First-principles data

crystal & symmetry & system & theory & remark & result \\
\hline
AuRhO2 & R-3m & - & r2SCAN & doubtful: two programs disagree under PBEsol & median energy of the optical transitions 3.487 eV \\
cubic perovskite KYbF3 & - & - & PBEsol & - & median energy of the optical transitions 15.51 eV; Poisson's ratio (Hill average) 0.286; longitudinal speed of sound in a polycrystal 4.487 km/s; transverse speed of sound in a polycrystal 2.457 km/s; elastic Debye temperature 322.7 K \\
Rb2PbCd2Se4 & C2/m & at 4 GPa & PBEsol & - & median energy of the optical transitions 4.380 eV \\
SeO2 & Pmc2_1 & -1.5% biaxial strain in the (100) plane & rev-vdW-DF2 & doubtful: it relaxed to a cell whose proportions differ from the given one's by over 8% & median energy of the optical transitions 6.250 eV; energy relative to the unstrained cell 1.635 meV/atom; mean in-plane stress, positive in tension -0.901 GPa \\
HgMoO4 & P2/c & - & r2SCAN & doubtful: two programs disagree under PBEsol & median energy of the optical transitions 5.159 eV \\
Cd2Mg2Se3Te & P3m1 & - & PBEsol & - & median energy of the optical transitions 4.951 eV \\
PbFCl-type BiOBr & - & -4.5% biaxial strain in the (001) plane, other dimensions held & G0W0+BSE & - & median energy of the optical transitions 5.810 eV \\
Al2SSeTe & P1 & - & HSE06 & - & median energy of the optical transitions 6.453 eV \\
CaAgSb & Pnma & +1% biaxial strain in the (001) plane & MVS & - & median energy of the optical transitions 3.322 eV \\
Na4Y2ScInS8 & C2/m & +3% biaxial strain in the (100) plane, other dimensions held & PBEsol & - & median energy of the optical transitions 5.268 eV; energy relative to the unstrained cell 12.78 meV/atom; mean in-plane stress, positive in tension 3.124 GPa \\
YbI2 & Pnnm & +3.6% shear strain between [001] and [100] & EV93 & 4f levels left out & median energy of the optical transitions 7.278 eV \\
octahydridosilsesquioxane (Si2O3H2) & R-3 & - & TM & - & median energy of the optical transitions 11.41 eV \\
AuGaSe2 & P4_2/m & - & r2SCAN & - & median energy of the optical transitions 5.814 eV \\
YAlO2S & P4mm & -1.2% biaxial strain in the (001) plane & PBEsol & - & median energy of the optical transitions 7.646 eV; energy relative to the unstrained cell 4.363 meV/atom; mean in-plane stress, positive in tension -3.931 GPa \\
AgBC4P4 & P-43m & - & G0W0+BSE & - & median energy of the optical transitions 7.582 eV \\
cubic KNbO3 & - & +3% uniaxial strain along [001], other dimensions held & HSE06+BSE & - & median energy of the optical transitions 5.030 eV \\
CaHfN2 & P4/nmm & - & PBEsol & - & median energy of the optical transitions 5.422 eV \\
Mg3BN3 & P4/mmm & +2% biaxial strain in the (001) plane, other dimensions held & TASK & - & median energy of the optical transitions 9.131 eV \\
cinnabar-type HgTe & - & -2.4% uniaxial strain along [0001] & HSE06+BSE & - & median energy of the optical transitions 3.040 eV \\
Mg4ZnHgAs4 & P3m1 & -4.5% uniaxial strain along [0001] & WC & - & median energy of the optical transitions 2.816 eV \\
KMgBiCl6 & P312 & at 3 GPa & PBEsol & - & median energy of the optical transitions 7.923 eV \\
SiC2N4 & Pn-3m & +3.6% biaxial strain in the (111) plane & GW (G₀W₀@HSE06) & - & median energy of the optical transitions 10.17 eV \\
Ge3SeTe2 & I4/mmm & - & r2SCAN & - & median energy of the optical transitions 1.294 eV \\
BeHgZnS3 & Imm2 & - & PBEsol & - & median energy of the optical transitions 5.707 eV \\
Hg2GeS4 & I-42m & - & r2SCAN & - & median energy of the optical transitions 5.090 eV \\
LiAg2Cl3 & Fmmm & - & revTPSS & - & median energy of the optical transitions 7.973 eV \\
SbP3 & R3 & - & r2SCAN & - & median energy of the optical transitions 2.539 eV \\
Mg2InSbO6 & R3 & - & r2SCAN & - & median energy of the optical transitions 9.836 eV \\
Rb3CoH6 & Fm-3m & +2.4% biaxial strain in the (111) plane, other dimensions held & HSE06+BSE & - & median energy of the optical transitions 7.053 eV \\
Sn3PbO8 & Pm & +2% biaxial strain in the (001) plane & PBEsol & doubtful: two programs disagree under PBEsol & median energy of the optical transitions 6.177 eV \\
POCl3 & Pmn2_1 & at 4.5 GPa & mBJ & - & median energy of the optical transitions 11.95 eV \\
Li8WSe3O16 & P2 & - & mBJ & - & median energy of the optical transitions 11.34 eV \\